Calculated properties

We ran HSE06-D3//r2SCAN+rVV10 on Cl₂ adsorption on chlorinated rutile-phase TiO₂(110) (2.6 Cl_t and 2.6 Cl_br per nm²) (coverage 0.87 per nm², intact) (remark: not checked against measurements; depends on the slab's thickness) and found that its adsorption energy E_ads (negative = exothermic) is -0.79 eV.
We ran HSE06 on r2SCAN geometries on an In atom (bonded to 4 O; 3.32 Å from the defect) at interstitial H (charge -1; as a hydroxyl; nearest metals In at 2.5 Å, Zn at 2.6 Å, In at 2.8 Å, Zn at 2.8 Å and Zn at 2.8 Å) in amorphous InGaZnO4 of low density (4.75 g/cm³) (remark: such values missed their lab check, which had only other elements; a learned potential made the glass; metals trap two of the electrons, and in HSE06 such forms are almost never as stable as charge +1; includes a lasting rearrangement of the glass) and found that its quadrupole coupling constant C_Q of ¹¹⁵In is 404 MHz.
When the dissociation of adsorbed Mo(NH₂)I₃ into adsorbed Mo(NH₂)I₂ and I on Mo/N-terminated β-Mo₂N(001) is calculated with harmonic transition-state theory on RPBE//rev-vdW-DF2 (remark: the program warned about an electronic state; further bonds break past the saddle), the log10 of the reverse rate constant in s⁻¹ at 300 °C, per site at unit coverages is 8.4.
We ran r²SCAN on Ni-for-Si substitution at the (011) twin boundary of C54-TiSi₂ (0.88 solute atoms per nm², with a the shortest axis and c the longest) (remark: not checked against measurements) and found that its segregation energy relative to the equivalent site in bulk TiSi₂ (negative if bound), most stable site is -0.55 eV.
When the 180° domain wall on (11-20) in wurtzite Al0.667Sc0.333N (the armchair inversion boundary, one random arrangement of 240 sites) is calculated with r2SCAN+rVV10, the cell length a (monodomain) is 3.265 angstrom and the single-domain lattice constant c is 4.984 angstrom.
We ran r²SCAN on a Zn atom (bonded to 3 O; to 4 O without the defect; 2.70 Å from the defect) at interstitial H (charge -1; as a hydroxyl; nearest metals Zn at 2.3 Å, Zn at 2.4 Å, In at 2.7 Å, Zn at 2.7 Å and Zn at 2.8 Å) in amorphous indium zinc oxide with an atomic In:Zn ratio of 1:3 (remark: such values missed their lab check; a learned potential made the glass; it may ionize in a larger cell; metals trap two of the electrons, and in HSE06 such forms are almost never as stable as charge +1) and found that its ⁶⁷Zn NMR quadrupolar coupling parameter C_Q is 22.7 MHz and its EFG tensor asymmetry is 0.34.
We ran HSE06 on r2SCAN+rVV10 geometries on polar orthorhombic (Pca21) HfO2 with Ce on 3.12% of the cation sites (stress-free, one quasi-random Hf31CeO64 cell, lowest unconstrained path found for polarization reversal in 32 formula units) and found that its theoretical bandgap (at the transition state) is 4.10 eV.
When the gas-phase reaction e + C₃H₆ → CH₃CHCH⁺ + H + 2e with rearrangement of the fragment ion (parent molecule: propene) is calculated with B2GP-PLYP-D3(BJ)//ωB97X-D3(BJ) (remark: this method's mean absolute error is over its lab check's limit), the thermodynamic threshold energy at 0 K is 11.96 eV.